* Ta3B2 (P4/mbm), (211) surface: DFT (r2SCAN) work function 4.06 eV
* Na₃Zr₄Se₇ (C2/m), (102̄) facet: DFT (r2SCAN) work function 3.27 eV
* TaW₂Si₆ (I4/mmm), (103) facet: DFT (r2SCAN) work function 5.08 eV
* CrB-type strontium monogermanide, (010) facet: r2SCAN+rVV10 work function 1.99 eV
* BaSr₂BiF₄ (P4/mmm), (201) facet: DFT (r2SCAN) work function 2.09 eV
* molybdenum monoboride (I4₁/amd), (114) facet: DFT (r2SCAN) work function 4.47 eV
* Mg5Ga3 (I4/mcm), (001) surface: DFT (r2SCAN) work function 3.76 eV
* LaSiSb (Cmcm), (021) surface: DFT (r2SCAN) work function 4.36 eV
* Nd₁₄Cu₂P₆S₇ (P6₃/mmc), (101̄0) facet: DFT (r2SCAN) work function 3.30 eV
* Nb₃W (Fm3̄m), (111) facet: DFT (r2SCAN) work function 3.83 eV
* MnIn (P4/mmm), (110) surface: DFT (r2SCAN) work function 4.39 eV
* Hg₂TlBi₂ (I4/mmm), (102) facet: r2SCAN+rVV10 work function 4.23 eV
* CaHf₃S₆ (C2/m), (101̄) facet: DFT (PBEsol) work function 4.06 eV
* Zr₂CoNiGeSb (I2₁2₁2₁), (001) facet, no spin: DFT (r2SCAN) work function 3.52 eV
* CoZnIn₂ (P4₂/mnm), (111) facet, no spin: DFT (r2SCAN) work function 4.14 eV
* LiTi₃N₄ (Pm3̄m), (110) facet: DFT (r2SCAN) work function 3.75 eV
* Ba₆SrBi₃F₈ (P4/mmm), (102) facet: r2SCAN+rVV10 work function 2.33 eV
* CaLaSiI₃ (P3̄m1), (0001) facet: DFT (r2SCAN) work function 4.43 eV
* Zr₃S₂ (P6₃/mmc), (101̄5) facet: DFT (r2SCAN) work function 3.46 eV
* zirconium monoxide (Pm3̄m), (310) facet: DFT (r2SCAN) work function 2.93 eV
* Nb₁₁Bi₂ (I4/mmm), (001) facet: DFT (PBEsol) work function 4.12 eV
* ε-Cu₃Sn (Pmmn), (100) facet: DFT (r2SCAN) work function 4.66 eV
* L12 Cu₃Zn, (221) facet: DFT (r2SCAN) work function 4.57 eV
* TaW2Si5 (P4/mmm), (110) surface: DFT (r2SCAN) work function 4.30 eV